{"compound": "orthorhombic ordered Zr0.5Ti0.5Si", "space_group": "Pmmm", "system": "at p = 6 GPa", "method": "LAK", "density of states within about 0.2 eV of the Fermi energy [states/eV per atom]": 0.439, "mean Fermi velocity ⟨vF⟩ [10⁵ m/s]": 5.501}
{"compound": "TiAgPt2", "space_group": "P4/mmm", "method": "LAK", "density of states within about 0.2 eV of the Fermi energy [states/eV per atom]": 0.702, "mean Fermi velocity ⟨vF⟩ [10⁵ m/s]": 3.015, "spin polarization near the Fermi level [%]": 71.73, "maximum local spin moment [μ_B]": 0.816}
{"compound": "orthorhombic SrBi", "space_group": "Cmcm", "method": "revPBE", "density of states within about 0.2 eV of the Fermi energy [states/eV per atom]": 0.742, "mean Fermi velocity ⟨vF⟩ [10⁵ m/s]": 4.178}
{"compound": "TiNbAl6", "space_group": "Cmmm", "system": "-0.5% uniaxial strain along [100]", "method": "optB88-vdW", "density of states within about 0.2 eV of the Fermi energy [states/eV per atom]": 0.327, "E_strained − E_unstrained [meV per atom]": 0.302, "uniaxial stress σ (positive in tension) [GPa]": -1.351}
{"compound": "hexagonal Au2In", "space_group": "P6_3/mmc", "method": "WC", "density of states within about 0.2 eV of the Fermi energy [states/eV per atom]": 0.244}
{"compound": "orthorhombic CaMgCuO3", "space_group": "Imm2", "system": "at p = 4 GPa", "method": "PBEsol", "density of states within about 0.2 eV of the Fermi energy [states/eV per atom]": 0.117}
{"compound": "orthorhombic HfSnS4", "space_group": "Cmmm", "system": "at p = 1 GPa", "method": "PBEsol", "density of states within about 0.2 eV of the Fermi energy [states/eV per atom]": 0.104}
{"compound": "Zr2SeTe3", "space_group": "P3m1", "method": "r²SCAN", "remark": "doubtful", "density of states within about 0.2 eV of the Fermi energy [states/eV per atom]": 0.199}
{"compound": "hexagonal LuOs3B2", "space_group": "P6/mmm", "system": "+1.6% biaxial strain parallel to (10-10), zero out-of-plane strain", "method": "PBEsol", "density of states within about 0.2 eV of the Fermi energy [states/eV per atom]": 0.529, "E_strained − E_unstrained [meV per atom]": 12.73, "avg. in-plane stress (+ = tension) [GPa]": 9.437}
{"compound": "cubic NaW2O6", "space_group": "Fm-3m", "method": "PBEsol", "density of states within about 0.2 eV of the Fermi energy [states/eV per atom]": 0.145}
{"compound": "rock-salt lanthanum arsenide", "space_group": "Fm-3m", "system": "(001)-plane biaxial strain: -3.6%", "method": "PBE", "remark": "doubtful", "density of states within about 0.2 eV of the Fermi energy [states/eV per atom]": 0.118}
{"compound": "monoclinic Ni4SiPd3", "space_group": "Pm", "method": "PBE", "density of states within about 0.2 eV of the Fermi energy [states/eV per atom]": 1.244, "spin polarization near the Fermi level [%]": -36.45, "maximum local spin moment [μ_B]": 0.317}